Computed values

pristine Cu(111) compared to a-SiO2 with a surface OH density of 4.1 per nm², initial uptake of MoO2Br2 with no inhibitor, precursor at 10 Pa by transition-state theory on r2SCAN+rVV10 (no better than guessing on published processes) (remark: this method missed its lab check on sticking probabilities; first steps on ideal surfaces, not a film's selectivity; one patch of a glass that a learned potential made; the limits are for a further step that takes 1 s or no time; the slab has a lower form; this approach missed its lab check on selectivity) => lower limit of log10 of the uptake rate on Cu(111) over that on SiO2 (250 °C) 2.2, lower limit of log10 of the uptake rate on Cu(111) over that on SiO2 (400 °C) 1.3, lower limit of log10 of the uptake rate on Cu(111) over that on SiO2 (550 °C) -1.0, upper limit of log10 of the uptake rate on Cu(111) over that on SiO2 (250 °C) 4.6, upper limit of log10 of the uptake rate on Cu(111) over that on SiO2 (400 °C) 4.7, upper limit of log10 of the uptake rate on Cu(111) over that on SiO2 (550 °C) 4.7